{"formula": "orthorhombic Ta-Mn-Al compound TaMnAl", "sg": "#63", "xc": "r2SCAN with spin-orbit coupling in second variation", "μ_orb of the most magnetic atom (r2SCAN) [Bohr magnetons]": -0.001}
{"formula": "tetragonal tungsten iron silicide (WFe₆Si)", "sg": "#123", "xc": "r2SCAN with spin-orbit coupling in second variation", "μ_orb of the most magnetic atom (r2SCAN) [Bohr magnetons]": 0.035}
{"formula": "MnCr2VTe6", "sg": "P-31m", "xc": "r2SCAN with spin-orbit coupling in second variation", "μ_orb of the most magnetic atom (r2SCAN) [Bohr magnetons]": 0.040}
{"formula": "tetragonal Mn-Hg-Ga compound Mn₂HgGa", "sg": "#123", "xc": "r2SCAN with spin-orbit coupling in second variation", "μ_orb of the most magnetic atom (r2SCAN) [Bohr magnetons]": -0.003}
{"formula": "tetragonal iron cobalt beryllium silicide (Fe₄CoBe₂Si)", "sg": "#140", "xc": "r2SCAN with spin-orbit coupling in second variation", "μ_orb of the most magnetic atom (r2SCAN) [Bohr magnetons]": 0.053}
{"formula": "hexagonal Fe₂₄BP₁₁", "sg": "#189", "xc": "r2SCAN with spin-orbit coupling in second variation", "μ_orb of the most magnetic atom (r2SCAN) [Bohr magnetons]": 0.048}